With PBEsol on HSE06 geometries, we obtain for the (V_Mg–B_Mg) defect complex in rock-salt MgO (charge 0, spin 1/2, about Cs symmetry, nucleus: B with 3 O at 1.39 to 1.45 Å and 2 Mg at 2.40 Å, part of the defect, 3.34 Å from the atom with the most spin) (remark: HSE06, which gave the structure, may spread the hole too far) an isotropic ¹¹B hyperfine coupling a of -0.71 MHz, an axial ¹¹B hyperfine coupling b (A∥ = a + 2b) of 0.33 MHz, a quadrupole coupling eQVzz/h of ¹¹B of 3.12 MHz and a net spin on the atom (in its Voronoi cell) of 0.000 electrons.

Calculations on a Zn atom (bonded to 4 O; 2.79 Å from the defect) at an O vacancy (charge +2; the missing O was bonded to 1 In and 2 Ga; nearest metals Ga at 2.3 Å, Ga at 2.4 Å, In at 2.6 Å, Zn at 2.8 Å and Ga at 3.1 Å) in In-Ga-Zn oxide (amorphous, 2:3:1 metal atomic ratio) with r²SCAN (remark: such values missed their lab check; a learned potential made the glass; includes a lasting rearrangement of the glass) yield a quadrupole coupling C_Q of ⁶⁷Zn of 17.7 MHz and a field-gradient asymmetry η of 0.66.

Calculations on the mean line of the regular O atoms inside the amorphous SiO2 on the channel's upper face in a stack of HfO2/SiO2/Si0.5Ge0.5(001) (channel strained to Si) with PBEsol ΔSCF on HSE06 geometries (remark: one small model of the interface; the alloy is an ordered stand-in) yield a core-level O 1s binding energy (from the valence band maximum of Si0.5Ge0.5, calibrated to one measured line) of 532.93 eV.

With r2SCAN+rVV10//rev-vdW-DF2, we obtain for the reaction Ni(EtCp)2* → Ni(cyclo[C(CHCH3)CHCHCHCH])(EtCp)* + H* on Al/Ni-terminated NiAl(110) precovered with 4.9 C2H5 per nm² (slab cell with a surface area of 1.64 nm²) (remark: the same calculation in rev-vdW-DF2 missed its lab check on clean surfaces' barriers) an activation barrier from the adsorbed reactant of 1.14 eV, an energy of the transition state relative to the gas-phase reactant of 0.34 eV and an energy of the transition state less that on the clean surface, both relative to the gas of 0.26 eV.

With r2SCAN+rVV10 with HSE06 band edges, we obtain for Ir_Al in Al1 Ga1 Sb2 (No. 115) (atomically ordered alloy) (remark: spin-orbit coupling matters here, and is left out; less sure for a partly filled d or f shell; a lower state may be missing) a transition level above valence band (+1/0) of 0.47 eV, a transition level below conduction band (+1/0) of 0.62 eV, a transition level above valence band (0/-1) of 0.79 eV and a transition level below conduction band (0/-1) of 0.31 eV.

With LAK on r2SCAN geometries, we obtain for heavily doped ZnSe (F-43m) with 3.12% substitution of Zn by Al ([Al] = 6.9×10²⁰ cm⁻³) (periodic dopants in the neutral charge state, lattice vectors of the r2SCAN-relaxed undoped host, spin-orbit effects omitted) (remark: not checked against measurements) a shift of the valence band edge on doping (aligned at the host's cores) of -0.065 eV, a spectral weight kept by the valence band edge of 97 %, a share of the valence band edge on Al of 0.1 %, a shift of the conduction band edge on doping (aligned at the host's cores) of -0.061 eV, a spectral weight kept by the conduction band edge of 99 % and a share of the conduction band edge on Al of 2.1 %.

Calculations on the etch step *Pd + *Cl → PdCl(g) (the Pd is an adatom, and takes Cl from the terrace) on Pd(111) whose terrace holds 1.0 Cl atoms per nm² (1.05 nm² slab cell) with r2SCAN+rVV10 (remark: r2SCAN+rVV10's magnetism here may be an artefact; the open-shell product is less sure) yield a zero-point correction to the reaction energy (to the separated products) of -0.03 eV.

With r²SCAN, we obtain for Cr_i in α-NbO2 (No. 88) (remark: this charge state isn't settled) a distance from the Cr atom to its nearest neighbour, O (charge +6) of 1.96 Å, a distance from the Cr atom to its nearest neighbour, O (charge +5) of 1.96 Å and a distance from the Cr atom to its nearest neighbour, O (charge +1) of 2.00 Å.

With r2SCAN ΔSCF on HSE06 geometries, we obtain for an In atom (bonded to 5 O at 2.08 to 2.19 Å; 2.3 Å from the defect's centre; 1.3 Å into the amorphous In2O3 from the interface) at an O vacancy (charge +2; 2.6 Å into the amorphous In2O3 from the interface) in a stack of amorphous In2O3 capped with amorphous HfO2 (remark: atoms' shifts narrowly missed their lab check; one small model of the interface; includes a wider rearrangement of the stack) a core-level In 3d binding-energy shift (relative to the same atom without the defect) of 0.55 eV.

Calculations on an added F atom (bonded to 1 Si at 1.58 Å; 1.5 Å into the amorphous SiO2 from the interface) at an O vacancy with added 2 F (charge 0; at the interface) in a stack of model 2 of an amorphous SiO2 film on amorphous InGaZnO4 with r2SCAN ΔSCF on HSE06 geometries (remark: atoms' shifts narrowly missed their lab check; one small model of the interface) yield a core-level F 1s binding energy (from the valence band maximum of amorphous InGaZnO4, calibrated to one measured line) of 684.75 eV.

With r2SCAN+rVV10, we obtain for the reaction O-AlEt2* + O3 → O-AlEt(OOOEt)* (oxidant's insertion; following O-H* + AlEt3 → O-AlEt2* + C2H6; the grafted Al is bonded to one O and one OH of the surface) on silanol-terminated SiO2(101) in the α-cristobalite structure, αOH = 4.9 OH/nm² (single silanols only) (in-plane supercell area 1.63 nm²) (remark: its electronic state is in doubt) a zero-point correction to the transition-state energy (relative to the separated reactants) of -0.02 eV.

With PBEsol on r2SCAN geometries, we obtain for Mn diffusion by exchange with a vacancy in Re (No. 194) (substitutional on the Re site, paired with V_Re) (remark: the same calculation in r2SCAN missed its lab check on differences between solutes) an activation energy of diffusion with equilibrium vacancies of 5.03 eV and an activation energy of diffusion at a fixed vacancy concentration of 1.54 eV.

Calculations on Si3H8(ads) → SiH3SiHSiH3(ads) + H(ads) on Si-terminated NiSi2(111), CO-precovered at 7.8 nm⁻² (slab cell with a surface area of 1.15 nm²) with harmonic transition-state theory on optB88-vdW//rev-vdW-DF2 (remark: the same calculation in rev-vdW-DF2 missed its lab check on clean surfaces' barriers; the layer has a lower arrangement that the search missed; counts from the reactant's rearranged layer; the top may be too high, as its layer is in a higher form than the reactant's; the layer is metastable) yield a log10 of the reaction probability per collision from the gas (300 °C, if the layer doesn't block it) of -3.1.

With rev-vdW-DF2, we obtain for the reaction N2O* → NO* + N* on Mo(110) precovered with 1.1 PhMe per nm² (1.75 nm² cell) a N-N distance in the transition state (breaking bond) of 1.56 Å, a magnitude of the transition state's imaginary frequency (rigid slab) of 141 cm-1, a net Bader charge on the adsorbate in the transition state of -1.51 e and a zero-point correction to the forward barrier of -0.02 eV.

With DD-RSH-CAM, we obtain for Bi_Y in Al3 N4 Y1 (No. 8) (atomically ordered alloy) a zero phonon line (hole capture at charge +1) of 2.25 eV, a relaxation energy (hole capture at charge +1) of 0.74 eV, a mean phonon energy (hole capture at charge +1) of 71 meV, a lower bound on the Huang Rhys factor (hole capture at charge +1) of 10.4, a classical barrier to nonradiative capture (hole capture at charge +1) of 0.77 eV and an emission peak if radiative (hole capture at charge +1) of 1.51 eV.

With PBEsol, we obtain for a free-standing (0001) nanofilm (thickness 0.79 nm) of Co (No. 194) (thickness: 4 atomic layers, top-side adsorbate: ordered F at 9.6 atoms/nm², temperature: 300 K, transport direction: [1-100]) (remark: not checked against measurements; a lower magnetic state may have been missed) a ballistic conductance per width (Fermi level shifted by -0.2 eV) of 9.78 G₀/nm, a ballistic conductance per width (Fermi level shifted by -0.1 eV) of 9.87 G₀/nm, a ballistic conductance per width (Fermi level shifted by +0.1 eV) of 11.6 G₀/nm and a ballistic conductance per width (Fermi level shifted by +0.2 eV) of 11.8 G₀/nm.

Calculations on Ni3Si (Pm-3m) (L12 structure, in shear on (111) along [11-2], other stresses relaxed) with r²SCAN (remark: past the first instability in r2SCAN) yield a lowest phonon frequency (over a small supercell's wavevectors without the translations, negative if imaginary, at 7% shear strain) of -1.12 THz and a lowest phonon frequency (over a small supercell's wavevectors without the translations, negative if imaginary, at 14% shear strain) of -3.16 THz.

With r²SCAN, we obtain for N1 Zr1 (No. 225) (tensile axis ∥ [110], all other σij = 0) a transverse strain (perpendicular to the load and to [001], at 15% tensile strain) of -4.0 %, a transverse strain (perpendicular to the load and to [001], at 17.5% tensile strain) of -4.4 % and a transverse strain (perpendicular to the load and to [001], at 20% tensile strain) of -4.8 %.

Calculations on the reaction Si2H6* → 2 SiH3* on Rh(211) precovered with 1.7 hfac per nm² (1.78 nm² cell, hfac: hexafluoroacetylacetonate) with optB88-vdW//rev-vdW-DF2 (remark: the same calculation in rev-vdW-DF2 missed its lab check on clean surfaces' barriers; an adsorbed state may be short-lived; only a state on top of the layer, and a chemisorbed one may have been missed; it may split as it lands; the layer has a lower arrangement that the search missed; the layer rearranges into a higher form than its reference, and a lower one may exist; the search may have missed a lower arrangement of the layer; the path may rise further; only an estimate, as no saddle converged) yield an activation barrier from the adsorbed reactant of 0.35 eV.

Calculations on the recoil ejection of H2O from the surface of clean amorphous HfO2 after addition of HCl at 7.5 nm⁻² (0 K, 1.19 nm² cell, one trajectory, 0.671 eV kick of H2O as one unit along the outward surface normal, not covalently bound, O 0.14 Å beneath the topmost atom) with r2SCAN molecular dynamics (remark: may be off, as the trajectory didn't conserve energy well; a learned potential made the glass) yield a greatest force pulling the H2O back of 0.43 eV/Å, a rise of the H2O at the greatest force of 0.42 Å, an angle of its flight from the normal (as the H2O comes clear) of 16 degrees, a kinetic energy of its lateral motion (as the H2O comes clear) of 0.01 eV, a kinetic energy of its rotation and vibration (as the H2O comes clear) of 0.00 eV and a kinetic energy of the slab (as the H2O comes clear) of 0.04 eV.

Calculations on the (Fe_Ga–Be_Ga) defect complex in wurtzite GaN (No. 186) (most favourable atomic arrangement for each defect charge) with HSE06 (remark: its two charges lie on unlike sites or axes; a charge isn't stable at this strain; not checked against measurements) yield a transition level above the valence band top at +2% biaxial strain in the (001) plane (+1/0) of -0.304 eV and a transition level above the valence band top at +1% strain under uniaxial stress along [100] in the most favourable orientation (+1/0) of -0.036 eV.

With HSE06 + one-dimensional multiphonon theory, we obtain for Ag on Zr's site in monoclinic ZrO2 (P21/c) (net spin 1 μB at charge -2 and 0 μB at charge -3) (remark: such values missed their lab check badly, and real capture can be far faster) a direct multiphonon capture cross-section at 300 K (electron capture at charge -2) of 2.2e-23 cm², a direct multiphonon capture cross-section at 450 K (electron capture at charge -2) of 4.1e-22 cm², a direct multiphonon capture coefficient at 300 K (electron capture at charge -2) of 1.5e-16 cm³/s and an activation energy of the capture cross-section near 300 K (electron capture at charge -2) of 0.18 eV.

With ωB97X-D3(BJ), we obtain for Ga(CH3)3 + (CH3)3CNH2 → Ga((CH3)3CNH)(CH3)2 + CH4 (protonolysis, gas phase) a Ga-C distance (reacting bond in the first reactant) of 1.97 Å, a Ga-C Mayer bond order (reacting bond in the first reactant) of 1.03, a Hirshfeld charge on the Ga in the first reactant of 0.52 e, a H-N distance (reacting bond in the second reactant) of 1.02 Å and a H-N Mayer bond order (reacting bond in the second reactant) of 0.99.

Calculations on K_Ga in monoclinic Ga2O3 (charge -1, spin 1/2, on the Ga site with 6 O at a mean 2.00 Å, about C1 symmetry, nucleus: Ga with 4 O at 1.83 to 1.85 Å, 2.91 Å from the atom with the most spin) with r2SCAN on HSE06 geometries (remark: this charge is never the stable one; the isotropic part lacks core polarization; in a test radical the isotropic part was over 25% off the all-electron value) yield an isotropic ⁶⁹Ga hyperfine coupling a of -18.9 MHz and an axial ⁶⁹Ga hyperfine coupling b (A∥ = a + 2b) of 0.55 MHz.